First-principles data

## BiRhSe in P213, I on Se's site
DD-RSH-CAM results
remark: further charges may be stable
(+1/0) charge transition level above the VBM: 0.50 eV
(+1/0) charge transition level below the CBM: 0.02 eV

## H3 Li1 O5 S1 in #33, O_i
HSE06 hybrid DFT results
(+2/+1) charge transition level above the VBM: 0.17 eV
(+2/+1) charge transition level below the CBM: 7.52 eV
(+1/0) charge transition level above the VBM: 1.97 eV
(+1/0) charge transition level below the CBM: 5.72 eV
(0/−1) charge transition level above the VBM: 2.35 eV
(0/−1) charge transition level below the CBM: 5.34 eV

## Ag2CdSnS4 in I-42m, In on Cd's site
DD-RSH-CAM results
(+1/0) charge transition level above the VBM: 1.72 eV
(+1/0) charge transition level below the CBM: 0.02 eV

## O12 Sc6 W1 in #148, H_i
r2SCAN with HSE06 band edges results
(+1/0) charge transition level above the VBM: 3.68 eV
(+1/0) charge transition level below the CBM: 0.98 eV

## Sb1 Se3 Y1 in #11, H_i
HSE06 hybrid DFT results
(+1/−1) charge transition level above the VBM: 0.83 eV
(+1/−1) charge transition level below the CBM: 0.51 eV

## rutile SnO2, Sb_Sn-Nb_Sn complex
HSE06 hybrid DFT results
(+2/+1) charge transition level above the VBM: 2.78 eV
(+2/+1) charge transition level below the CBM: 0.07 eV

## ilmenite ZnSnO3, Sn_Zn
HSE06 hybrid DFT results
remark: further charges may be stable
(+2/+1) charge transition level above the VBM: 3.29 eV
(+2/+1) charge transition level below the CBM: 0.07 eV
(+1/0) charge transition level above the VBM: 3.34 eV
(+1/0) charge transition level below the CBM: 0.02 eV

## As1 Na3 in #194, Mg_Na, Wyckoff site 2b, x = 0, y = 0, z = 0.25
HSE06 hybrid DFT results
(+1/0) charge transition level above the VBM: 0.74 eV
(+1/0) charge transition level below the CBM: 0.00 eV

## Be1 O3 Zn2 in #44, vanadium substitutional on Zn
r2SCAN with HSE06 band edges results
remark: further charges may be stable
(+3/+2) charge transition level above the VBM: 1.07 eV
(+3/+2) charge transition level below the CBM: 2.50 eV
(+2/+1) charge transition level above the VBM: 1.74 eV
(+2/+1) charge transition level below the CBM: 1.83 eV

## Cs4 H10 Mg3 in #64, Fe_Mg, at (0, 0, 0), Wyckoff 4a
r2SCAN with HSE06 band edges results
remark: further charges may be stable
(+1/0) charge transition level above the VBM: 2.24 eV
(+1/0) charge transition level below the CBM: 2.03 eV

## Zn3BeTe4 in P-43m, Al on Zn's site
HSE06 hybrid DFT results
(+1/−1) charge transition level above the VBM: 2.34 eV
(+1/−1) charge transition level below the CBM: 0.44 eV

## monoclinic HfO2 in P21/c, La on Hf's site next to Sn on Hf's site
HSE06 hybrid DFT results
(0/−1) charge transition level above the VBM: 0.97 eV
(0/−1) charge transition level below the CBM: 4.71 eV
(−1/−3) charge transition level above the VBM: 4.71 eV
(−1/−3) charge transition level below the CBM: 0.97 eV

## Ge1 P2 in #55, S_P, 4g site at (0.16, 0.3, 0)
HSE06 hybrid DFT results
remark: further charges may be stable
(+1/−1) charge transition level above the VBM: 1.56 eV
(+1/−1) charge transition level below the CBM: 0.08 eV

## Ca1 F8 In2 in #12, Sn_In
HSE06 hybrid DFT results
(+1/−1) charge transition level above the VBM: 5.43 eV
(+1/−1) charge transition level below the CBM: 1.47 eV

## lisiguangite (BiCuPtS3), Cu_Pt
DD-RSH-CAM results
(0/−1) charge transition level above the VBM: 1.28 eV
(0/−1) charge transition level below the CBM: 0.06 eV

## Na2PdO2 in Immm, interstitial O
HSE06 hybrid DFT results
remark: further charges may be stable
(0/−1) charge transition level above the VBM: 1.37 eV
(0/−1) charge transition level below the CBM: 1.74 eV